gaseous Ru(CH3)2F3 | r²SCAN-D4//ωB97X-D3(BJ) | E(S = 1/2) − E(S = 3/2) 46.2 kJ/mol
gaseous Co(Si(OH)3)Cp | ωB97M-V//ωB97X-D3(BJ) (remark: a ground state's spin is unsure) | E(S = 1/2) − E(S = 3/2) 28.3 kJ/mol